## H* elimination step MeCp* → cyclo[C(CH2)CHCHCHCH]* + H* at Rh(100)
rev-vdW-DF2 results
C-H bond length in the transition state (breaking bond): 1.42 Å
ν_imag of the transition state (magnitude, slab frozen): 675 cm⁻¹
transition-state net Bader charge of the adsorbate: -0.14 e
ΔZPE‡ (forward): -0.13 eV

## LaAlO3 (amorphous), reaction La-O + CH3OH → La-OCH3 + H-O of one molecule with one La-O bond, for one 2.64 Å bond chosen as representative, with 7 O around the La under attack and 2 Al plus 1 La around the leaving O, at 92° and 113° to the bond
r²SCAN+rVV10 results
remark: a learned potential made the glass; other bonds change too; rough, as the saddle's unstable mode wasn't resolved; the attacked bond doesn't fully break
zero-point energy (ZPE) contribution to the transition state energy, referenced to the isolated molecule and the empty glass: 0.12 eV

## reaction SiCl4* → SiCl3* + Cl* on Co/Si-terminated CoSi(100) precovered with 1.9 (Cp) per nm², in-plane cell area 1.56 nm²
optB88-vdW//rev-vdW-DF2 results
remark: the same calculation in rev-vdW-DF2 missed its lab check on clean surfaces' barriers; any barrier to entering the layer is left out; DFT didn't follow the whole path
TS energy vs. gas-phase reactant: -0.44 eV

## polar orthorhombic (Pca21) ZrO2 with Tb on 6.25% of the cation sites and compensating vacancies on 1.56% of the O sites, stress-free, one SQS (Zr30Tb2O63), homogeneous switching, polar layers become spacers and spacers become polar
r²SCAN+rVV10 results
remark: 4f levels left out
volume per cation site at the transition state: 34.33 Å^3
computed band-gap energy (at the transition state): 4.30 eV

## near-interfacial Hf atom occupying one Si site in a stack of SiO2 on the polar planes of 4H-SiC, 2.5 Å into the amorphous SiO2 from interface 2, the C face, (000-1), of 4H-SiC against SiO2, at a site bonded to 1 C + 3 O
TASK results
remark: one site in one model; one charge is only metastable; includes a wider rearrangement of the stack; its rebonding leaves an atom further out short of a bond; the same calculation in HSE06 missed its lab check
ε(+2/+1) − E_VBM, 4H-SiC: -0.25 eV

## amorphous mixed oxide of indium, gallium and zinc in the atomic proportions 1:2:1, O atom (bonded to 2 In, 1 Ga and 1 Zn; 2.89 Å from the defect) at an O vacancy (charge +2; the missing O was bonded to 1 In, 2 Ga and 1 Zn; nearest metals In at 2.2 Å, Ga at 2.3 Å, Ga at 2.3 Å, Zn at 2.4 Å and Ga at 3.2 Å)
DFT (r2SCAN) results
remark: such values missed their lab check; a learned potential made the glass; includes a lasting rearrangement of the glass
¹⁷O QCC (C_Q): 3.45 MHz
asymmetry parameter η of the electric field gradient tensor: 0.60

## bare TiN(100) surface, one impact of a neutral 25 eV O atom, incident along the normal, aimed at a point 0.1 Å from the highest Ti atom, on a line that passes 0.10 Å from Ti 0.2 Å below the top and 0.10 Å from N 2.2 Å below the top, slab at 0 K
r²SCAN molecular dynamics results
remark: the pseudopotentials make the closest collision's repulsion too high; one trajectory, not a mean
total kinetic energy of the atoms remaining at the end of the 169 fs trajectory: 5.46 eV
potential energy change at the end of the simulation (169 fs): 6.69 eV
final energy loss to the surrounding solid through damping after 169 fs: 2.56 eV

## (101)-oriented α-cristobalite SiO2 with 4.9 single surface silanol groups per square nanometer, etch step (*O)SiCl3 + HCl(g) → *OH + SiCl4(g) (HCl breaking the last Si-O back bond; once the site has reacted with 2 HCl), simulation cell of 1.63 nm²
RPBE//r²SCAN+rVV10 results
remark: not checked against measurements
initial-state adsorption energy Ead (negative for binding): -0.14 eV
E_rxn (non-interacting products minus non-interacting reactants): -0.25 eV
ΔE (separated reactants → adsorbed products): 0.03 eV
desorption energy of the gas-phase product: -0.28 eV

## Sc(cyclo[CCHCHCHCH]) adsorbed on Al/Sc-terminated Al3Sc(111) precovered with 6.9 Sc per nm², 1.16 nm² cell
r²SCAN+rVV10//rev-vdW-DF2 results
remark: the same calculation in rev-vdW-DF2 missed its lab check on clean surfaces; may include the slab's own magnetism
formation energy, ΔE_form, using solid Sc, CH4 gas and H2 gas as references: 3.61 eV
ΔE_ads relative to the clean surface (positive = weaker adsorption): -1.10 eV

## Al(C2H5)Cl on the Al-terminated (10-11) surface of Ni2Al3
optB88-vdW//rev-vdW-DF2 results
remark: the same calculation in rev-vdW-DF2 missed its lab check
formation energy ΔEf with respect to solid aluminum and gaseous CH4, HCl and H2: -1.15 eV

## Ru in P63/mmc, randomly placed Mn atoms on Ru sites, 12.0 per 100 lattice sites, begun with parallel moments
r²SCAN on PBEsol geometries results
remark: this functional tends to overestimate metals' moments
DOS at EF: 0.81 states/(eV atom)

## β-gallium sesquioxide, Ga-site As (AsGa), Ga site surrounded by 6 O atoms averaging 2.00 Å away, m_tot(q = +1) = 1 μB, m_tot(q = 0) = 0 μB, q = +1 not in its ground-state configuration
HISS + one-dimensional multiphonon theory with HSE06 coupling results
remark: one charge is never the lowest (negative U); near or past the s-wave limit, so it only shows fast capture; such values missed their lab check badly, and real capture can be far faster
direct NMP electron capture cross section, 300 K, charge state +1: 1.2e-13 cm²

## amorphous mixed oxide of indium, gallium and zinc in the atomic proportions 3:1:1, O atom (neighbours In at 2.03 Å (which has 5 O), In at 2.04 Å (5 O), In at 2.16 Å (6 O); 3.88 Å from the defect) at an O vacancy (charge 0; the missing O was bonded to 1 In and 2 Ga; nearest metals In at 1.4 Å, Ga at 1.8 Å, Ga at 2.3 Å, In at 3.5 Å and In at 3.5 Å)
r²SCAN ΔSCF results
remark: not checked against measurements; a learned potential made the glass; it may ionize in a larger cell
ΔBE(O 1s) relative to the O mean in the defect-free film: -0.62 eV

## HI on EtCp-precovered Ir(111) (1.9 EtCp/nm²), in-plane cell area 1.61 nm²
rev-vdW-DF2 results
net QTAIM charge on the adsorbate: -0.04 e
change in surface work function after adsorption: 0.12 eV
maximum harmonic vibrational wavenumber of the adsorbate: 1954 cm⁻¹

## cubic ZnS:Cl (F-43m) with Cl_S on 1.56% of S sites, 4.0×10²⁰ cm⁻³, regularly spaced neutral dopants, constrained to the pristine r2SCAN cell, no SO coupling
LAK on r²SCAN geometries results
remark: the same calculation in HSE06 missed its lab check
computed carrier-induced bandgap shift at matched electron density (undoped host, uniform neutralising background): -0.001 eV
absorption-edge blueshift for the pristine host with as many added electrons and a uniform compensating background: 0.741 eV
optical effective mass of the undoped host with the same number of electrons added in a jellium background: 0.375 m₀
bare free-carrier plasmon energy of the impurity-free host with the same number of added electrons in jellium: 1.21 eV

## the transition state for diffusion of F into the Si-terminated hexagonal MoSi2(10-11) surface, 1.4 F atoms/nm², between its most stable site up to 2.15 Å deep and that 2.15 to 4.3 Å deep
rev-vdW-DF2 results
remark: rough, as the saddle is mainly a motion of other atoms; the saddle leads to a state with a displaced host atom
ν⊥(F) (lower of two modes perpendicular to the path, fixed host): 186 cm⁻¹
frequency ν of the stiffer of the two F vibrations perpendicular to the diffusion path, host held fixed: 383 cm⁻¹

## cubic indium monophosphide in F-43m, In-site Cu (CuIn)
DD-RSH-CAM results
remark: a further charge may be stable; this method missed its lab check
most positive thermodynamically stable charge state: 0.00 e

## the gas-phase dissociation MnCp(CO)(OH2)⁺ → Mn(CO)(OH2) + Cp⁺
ωB97M-V//ωB97X-D3(BJ) results
remark: not checked against measurements; spin-contaminated
dissociation energy D_0: 6.25 eV

## amorphous mixed oxide of indium, gallium and zinc in the atomic proportions 2:1:2, O atom (bonded to 2 Ga and 1 Zn; 2.75 Å from the defect) at an O vacancy holding one H (charge +1; as H on metal; the missing O was bonded to 1 In, 1 Ga and 1 Zn; nearest metals Ga at 1.7 Å, In at 2.3 Å, Zn at 2.4 Å, In at 3.3 Å and Zn at 3.3 Å)
LAK on r²SCAN geometries results
remark: such values missed their lab check; a learned potential made the glass
¹⁷O QCC (C_Q): 4.28 MHz

## a-Ga-Zn-O (cation ratio Ga:Zn = 1:1), O atom (bonded to 3 Ga; 3.84 Å from the defect) at interstitial H (charge -1; as H on metal; nearest metals Zn at 1.7 Å, Ga at 1.8 Å, Zn at 3.1 Å, Zn at 3.2 Å and Ga at 3.2 Å)
DFT (r2SCAN) results
remark: not checked against measurements; a learned potential made the glass; usually not the lowest form at this charge; without the cell's charged background, about 0.2 eV higher per unit of positive charge; with the core hole its sign may differ
O 1s BE shift (initial state only) vs. mean O BE of the defect-free film: -0.27 eV
O 1s binding energy shift in the initial-state approximation, relative to the same atom without the defect: -0.48 eV

## gaseous TiCpMe3, name: (cyclopentadienyl)trimethyltitanium
binary-encounter-Bethe (BEB) theory on G0W0 levels//ωB97X-D3(BJ) results
remark: not checked against measurements
Maxwellian electron-impact ionization rate coefficient at Te = 2 eV: 9.6e-16 m³/s
Maxwellian electron-impact ionization rate coefficient at Te = 3 eV: 6.9e-15 m³/s
Maxwellian electron-impact ionization rate coefficient at Te = 5 eV: 4.1e-14 m³/s
Maxwellian electron-impact ionization rate coefficient at Te = 10 eV: 2e-13 m³/s

## reaction 2 Cu(s) + N2O(g) → Cu2O(s) + N2(g)
rev-vdW-DF2 results
remark: not checked against measurements
electronic contribution to the reaction energy: -1.69 eV
Gibbs free energy change at 200 °C for gaseous reactants and products each at 1 bar: -1.74 eV
Gibbs free energy change at 300 °C for gaseous reactants and products each at 1 bar: -1.75 eV
Gibbs free energy change at 400 °C for gaseous reactants and products each at 1 bar: -1.75 eV

## wurtzite AlN(0001) thin-film capacitor with its top and bottom Pt(111) electrodes shorted together, 8 cation planes thick, fcc Pt strained to fit the film, abrupt single-domain model, with 1/3 H added for each outermost cation at its top interface, polarized toward the top interface, planes counted from the interface that the polarization points away from
r²SCAN+rVV10 results
remark: not checked against measurements; an electrode reconstructed
Bader charge averaged over the cations in cation plane 1: 2.40 e
Bader charge averaged over the cations in cation plane 2: 2.40 e
Bader charge averaged over the cations in cation plane 3: 2.40 e
Bader charge averaged over the cations in cation plane 4: 2.40 e
Bader charge averaged over the cations in cation plane 5: 2.40 e
Bader charge averaged over the cations in cation plane 6: 2.40 e

## β-Si3N4(10-10) with 4.5 NH2 and 4.5 NH per nm², etch step (*N)3Si(OH) + H2O(g) + H2O(g) → (*N)2Si(OH)2 + *NH + H2O(g) (H2O breaking the Si-N back bond, with a second H2O as the proton's relay), 1.32 nm² cell
rev-vdW-DF2//r²SCAN+rVV10 results
remark: not checked against measurements; a better way to the gas may need less
desorption energy of the gas-phase product: 0.29 eV

## a-Si:H (10% H, H12Si108 cell), reaction Si-Si + HBr → Si-Br + H-Si of one molecule with one Si-Si bond, one Si–Si bond (2.43 Å) chosen for a low-lying TS, with 4 Si around the attacked atom and 4 Si around the leaving atom, whose other bonds lie at 94°, 104° and 126° to it
PBE0-D3(BJ) on r²SCAN+rVV10 geometries results
remark: not checked against measurements; a learned potential made the glass; some cells of the glass have a lower form
E(pre-reaction complex) − E(empty glass) − E(free molecule): -0.53 eV

## 3C-SiC in F-43m, C on Si's site next to N on C's site, in its lowest form at each charge
DD-r²SCAN results
remark: not checked against measurements
lowest eigenvalue of the elastic dipole tensor in charge state +1, with the Fermi level at the VBM (positive for lattice expansion): -21.1 eV
middle of the three eigenvalues of the elastic dipole P, charge state q = +1, Fermi level pinned at the VBM, P > 0 for expansion: -21.1 eV
highest principal component of the elastic dipole tensor, P_max (charge state +1, Fermi level at the valence band maximum, positive for expansion of the host): 3.2 eV

## pristine (-111) facet of m-ZrO2, B atom (bonded to 3 Cl, and to O of the surface) of intact adsorbed BCl3, adsorbed at an areal density of 0.75/nm²
HSE06 ΔSCF on r²SCAN+rVV10 geometries results
remark: its lab check passed, but had no case like this
BE(B 1s) relative to E_vac of the surface prior to adsorption (single-line experimental calibration): 197.63 eV

## amorphous mixed oxide of indium, gallium and zinc in the atomic proportions 1:4:1, O atom (bonded to 2 In, 1 Ga and 1 Zn at 1.96 to 2.23 Å), quenched structure 8, no defects
DFT (r2SCAN) results
remark: such values missed their lab check; a learned potential made the glass
¹⁷O QCC (C_Q): 2.04 MHz
asymmetry parameter η of the electric field gradient tensor: 0.80

## elementary step SiBr2Cl* + * → SiBrCl* + Br* on Mo5Si3(110) with Si termination
optB88-vdW//rev-vdW-DF2 results
remark: the same calculation in rev-vdW-DF2 missed its lab check; the saddle has no imaginary mode on a rigid slab; the saddle is mainly another motion than the bond's breaking
activation energy from the adsorbed reactant: 0.18 eV

## 3-atom Pd cluster on θ-TaN(0001) with a full layer of NH in the sites of the next N, most stable 3D or vertical isomer
DFT (PBEsol) results
remark: an idealized termination
minimum Pd-Pd interatomic distance in the cluster: 2.46 Å
d_min to surface H: 2.11 Å
cluster net charge from Bader analysis: -0.19 e
ms of the cluster (Hirshfeld, net): 0.0 μB
adhesion energy relative to the free cluster frozen in its supported geometry (positive = bound): 1.77 eV

## GaN(10-10) with Ga–F and N–H capping, one per top atom, after 6.1 N per nm² have each given way to 3 F, reaction N(surface) + 3/2 F2(g) → 3 F(surface) + 1/2 N2(g), surface area of 0.99 nm² per cell
r²SCAN+rVV10 results
remark: not checked against measurements
average ΔE of reaction over the coverage range from zero to the present coverage: -9.48 eV

## elementary step COOH* → CO2* + H* on the Al/Cu-terminated η2-CuAl(001) surface, with cell axes ordered b < c < a
harmonic transition-state theory on r²SCAN+rVV10//rev-vdW-DF2 results
remark: the same calculation in rev-vdW-DF2 missed its lab check on barriers
lg(k_fwd/s⁻¹) at 200 °C: 2.9
lg(k_fwd/s⁻¹) at 300 °C: 4.6
lg(k_fwd/s⁻¹) at 400 °C: 5.8
base-10 logarithm of the per-site reverse rate constant in s⁻¹ at 300 °C and unit coverages: -0.2